crystal; space group; case; experiment; functional; remark; result
Pd; Fm-3m; neutral Pd vacancy; Pd (fcc, Fm-3m): vacancy formation energy 1.85 eV; r²SCAN+rVV10 on rescaled r²SCAN geometries; "not checked against measurements; run without spin, though r2SCAN would give the crystal moments"; formation energy 1.35 eV
amorphous SiO2; -; one CO molecule, at one cell's lowest site, centred 3.2 Å from the nearest atom of the undisturbed glass, closest contact C to O 3.10 Å; -; rev-vdW-DF2 on r²SCAN+rVV10 geometries; "not checked against measurements; a learned potential made the glass"; gas insertion energy E_ins (w.r.t. the free gas, negative for binding) -0.32 eV
Si–F bond scission by OH⁻(aq) in the SiH(SiH3)2–F cluster representing a halogen-etched Si surface; -; 3 further explicit waters, etchant at 1 mol/L, associative path; -; LC-ωPBE-D3(BJ)/SMD//B3LYP-D4; "this method missed its lab check; rough, as its top isn't a saddle"; "Gibbs free energy barrier at 25 °C (largest rise from the reactants or any preceding minimum) 37.8 kJ/mol; lg(k/s⁻¹) per bond from Eyring theory at 25 °C and c(etchant) = 1 mol/L 6.2"
amorphous MoO3 with 4.1 OH per nm² (a model of molybdenum's native oxide); -; reaction MoCl5 → MoCl4* + Cl*, 1.46 nm² cell, gas at 10 Pa; -; transition-state theory on optB88-vdW//r²SCAN+rVV10; "r2SCAN+rVV10 missed its lab check on sticking probabilities; an upper limit; from a constrained structure, not a true saddle; its electronic state is in doubt; one patch of a glass that a learned potential made; the product can fall back, so it assumes a further step that takes 1 s; with estimated vibrations"; "log10 of the site-normalized net reaction rate in s⁻¹ at 150 °C, with competing channels neglected 0.2; log10 of the site-normalized net reaction rate in s⁻¹ at 250 °C, with competing channels neglected -2.2; log10 of the site-normalized net reaction rate in s⁻¹ at 350 °C, with competing channels neglected -4.1; log10 of the site-normalized net reaction rate in s⁻¹ at 450 °C, with competing channels neglected -5.4"
gaseous Mo(NH2)3⁺; -; triplet, cation of: triamidomolybdenum; -; PBE0-D3(BJ)//ωB97X-D3(BJ); the singlet is spin-contaminated, so the true gap is probably about twice this; singlet–triplet splitting ΔE_ST (singlet minus triplet, no ZPE) 0.33 eV
CdF2(111); -; reaction Cd* + 2 F* + 2 CH4(g) → Cd vacancy + Cd(CH3)2(g) + 2 HF(g) at a top Cd atom (originally bonded to 7 F), 1.50 nm² cell; -; rev-vdW-DF2//r²SCAN+rVV10; r2SCAN+rVV10 missed its lab check on which materials etch; net reaction energy per atom removed 5.14 eV
Se + Ta system (two neutral atoms in free space); -; lowest electronic state found, head-on collision, by centre-of-mass energy; -; scalar-relativistic Hartree-Fock; not checked against measurements; "distance of closest approach at 1000 eV 0.672 Å; distance of closest approach at 3000 eV 0.4967 Å"
hydroxylated (-111) face of monoclinic-phase HfO2 bearing 2.3 terminal and 2.3 bridging OH groups per square nanometer; -; "Hf atom (in ClHHfO; bonded to O and Cl, and to 2 O of the surface) of the adsorbed product of the step (O)2HfCl2* + H2O → (O)2HfCl(OH)* + HCl (earlier: HfCl4 binds at O-H and loses Cl as HCl, then the grafted group loses Cl as HCl to another O-H), coverage 0.76 per nm²"; -; r²SCAN ΔSCF on r²SCAN+rVV10 geometries; "its lab check passed, but had no case like this; the product may have lower forms; less sure for a transition metal in a compound"; "Hf 4f7/2 relative binding energy (substrate line set to zero) 0.43 eV; initial-state contribution to the Hf 4f7/2 core-level shift relative to the substrate peak 0.03 eV; relaxation contribution to the Hf 4f7/2 chemical shift with respect to the substrate peak 0.40 eV"